cubic cadmium fluoride / PBE / longitudinal speed of sound: 4.61 km/s / transverse speed of sound: 2.09 km/s / Debye temperature: 284 K [experiment: longitudinal speed of sound 4.829 km/s (fluorite, 295 K, Hill average of single-crystal constants, ultrasonic pulse), transverse speed of sound 2.274 km/s (fluorite, 295 K, Hill average of single-crystal constants, ultrasonic pulse), Debye temperature 317 K (CaF2 type, 298 K, diffraction, X-ray Debye-Waller factors)]
hexagonal magnesium diboride / optB86b-vdW / longitudinal speed of sound: 10.8 km/s / transverse speed of sound: 6.73 km/s / Debye temperature: 1013 K [experiment: Debye temperature 750 K (AlB2 type, calorimetric, specific heat)]